Computed values

## luzonite-type In3GaAs4 (space group P-43m)
r2SCAN+rVV10 results
density: 5.56 g/cm³
energy above competing phases: 13 meV/atom
cohesive energy: 3.26 eV/atom

## 2H-WTe2 (space group P63/mmc)
r2SCAN+rVV10 results
density: 9.46 g/cm³
energy above competing phases: 30 meV/atom
cohesive energy: 4.55 eV/atom
lab value: WTe2 (Pmn21): density = 9.4 g/cm³

## Zr(TeO3)2 (space group P21/c)
r²SCAN results
density: 4.73 g/cm³
energy above competing phases: 23 meV/atom
cohesive energy: 4.98 eV/atom

## Zn3Fe3B (space group Pm)
r²SCAN results
density: 6.88 g/cm³
energy above competing phases: 273 meV/atom
cohesive energy: 3.36 eV/atom
states at Fermi level: 0.35 per eV per atom